Calculated properties

Calculations on AuBr [P4_2/ncm] with r2SCAN+D4 yield a net magnetization of 0.00 μ_B/atom.
With r2SCAN+rVV10, we obtain for BiC6F3 [P-1] a net magnetization of 0.00 μ_B/atom.
Calculations on Li5CN3 [P-6m2] with r2SCAN yield a net magnetization of 0.00 μ_B/atom.
Calculations on Ta4B3C [Cmcm] with PBE yield a net magnetization of 0.00 μ_B/atom.
With r2SCAN+rVV10, we obtain for α-AgF2 [Pbca] a net magnetization of 0.00 μ_B/atom.
Calculations on AgNdTe2 [P-3m1] with HSEsol (remark: 4f moments left out) yield a net magnetization of 0.00 μ_B/atom.
With r2SCAN+rVV10, we obtain for SBr4 [I-43m] a net magnetization of 0.00 μ_B/atom.
With optB86b-vdW, we obtain for matlockite-type BaIF [P4/nmm] a net magnetization of 0.00 μ_B/atom.
With HSEsol, we obtain for BeMg3Po4 [P-43m] a net magnetization of 0.00 μ_B/atom.
Calculations on AuAgSe [Fddd] with r2SCAN+rVV10 yield a net magnetization of 0.00 μ_B/atom.
With r2SCAN, we obtain for MnNaO2 [I4_1/amd] a net magnetization of 0.00 μ_B/atom.
With r2SCAN+U, we obtain for Sr3Fe2O4F4 [Imm2] a net magnetization of 0.00 μ_B/atom.
Calculations on ScB3C [Cmmm] with r2SCAN yield a net magnetization of 0.00 μ_B/atom.
With r2SCAN, we obtain for AuRa2P [R-3m] a net magnetization of 0.00 μ_B/atom.
With r2SCAN, we obtain for ZrHgLa2O6 [Pnnm] a net magnetization of 0.00 μ_B/atom.
Calculations on HgHo2O4 [C2/m] with r2SCAN (remark: 4f moments left out) yield a net magnetization of 0.00 μ_B/atom.
Calculations on PtRb2Br5 [I4/mmm] with r2SCAN+rVV10 yield a net magnetization of 0.00 μ_B/atom.
With r2SCAN, we obtain for YbLiSb [F-43m] a net magnetization of 0.00 μ_B/atom.
Calculations on Cr3MnNaS6 [C2] with r2SCAN yield a net magnetization of 1.27 μ_B/atom.
Calculations on K3InBrCl3 [Pm-3m] with r2SCAN yield a net magnetization of 0.00 μ_B/atom.
Calculations on ZnGdI5 [P-1] with r2SCAN+rVV10 (remark: the magnetic order is undecided) yield a net magnetization of 0.00 μ_B/atom.
Calculations on La2MnGeO6 [R-3] with r2SCAN+U yield a net magnetization of 0.00 μ_B/atom.
Calculations on Cr3KTe3 [P6_3/m] with PBE yield a net magnetization of 0.00 μ_B/atom.
Calculations on HgAgSI [Pmma] with r2SCAN+D4 yield a net magnetization of 0.00 μ_B/atom.